Simulation summary

| Formula | Case | Theory | Remark | Result |
|---|---|---|---|---|
| interstitial H in amorphous In-Ge oxide (In:Ge = 5:1) | mean over samples | HSE06 (relaxed in HSE06) + transition-state theory with r2SCAN prefactors | a learned potential made the glass; the activation energy is too high, to judge by measurements on In-Ga-Zn oxides | activation energy of the defect's diffusivity (charge +1, 100 to 400 °C) 1.10 eV |
| amorphous indium tin zinc oxide (In:Sn:Zn = 3:1:2 in atomic ratio) with interstitial hydrogen | 145-atom supercell, sample 5 | DD-PBE0 + transition-state theory with r2SCAN prefactors | a learned potential made the glass; the activation energy is too high, to judge by measurements on In-Ga-Zn oxides | activation energy of the defect's diffusivity (charge +1, 100 to 400 °C) 1.10 eV; log10 of the diffusivity's Arrhenius prefactor in cm²/s (charge +1, 100 to 400 °C) -2.8 |
| O-vacancy defect in a-In-Ga-Zn-O of metal composition In:Ga:Zn = 2:1:2 (atomic) | 161-atom supercell, sample 1 | HSE06 + transition-state theory with r2SCAN prefactors | a learned potential made the glass; not checked against measurements; corrected for the glass's own relaxation | activation energy of the defect's diffusivity (charge +2, 100 to 400 °C) 1.53 eV; log10 of the diffusivity's Arrhenius prefactor in cm²/s (charge +2, 100 to 400 °C) -0.1 |
| hydrogen interstitial defect in a-In-Sn-O, In/Sn = 5/1 | 155-atom supercell, sample 3 | DD-PBE0 + transition-state theory with r2SCAN prefactors | a learned potential made the glass; the activation energy is too high, to judge by measurements on In-Ga-Zn oxides | activation energy of the defect's diffusivity (charge +1, 100 to 400 °C) 1.38 eV; log10 of the diffusivity's Arrhenius prefactor in cm²/s (charge +1, 100 to 400 °C) -0.5 |
| extra H atom placed interstitially in amorphous In-Ga-Sn-Zn oxide with In:Ga:Sn:Zn = 2:1:1:2 | 145-atom supercell, sample 6 | HISS + transition-state theory with r2SCAN prefactors | a learned potential made the glass; the activation energy is too high, to judge by measurements on In-Ga-Zn oxides | activation energy of the defect's diffusivity (charge +1, 100 to 400 °C) 1.69 eV; log10 of the diffusivity's Arrhenius prefactor in cm²/s (charge +1, 100 to 400 °C) -0.4 |
| amorphous indium gallium magnesium oxide (In:Ga:Mg = 1:1:1 in atomic ratio) with interstitial hydrogen | 154-atom supercell, sample 1 | r2SCAN + transition-state theory | a learned potential made the glass; the activation energy is too high, to judge by measurements on In-Ga-Zn oxides; corrected for the glass's own relaxation | activation energy of the defect's diffusivity (charge +1, 100 to 400 °C) 1.11 eV; log10 of the diffusivity's Arrhenius prefactor in cm²/s (charge +1, 100 to 400 °C) -1.7 |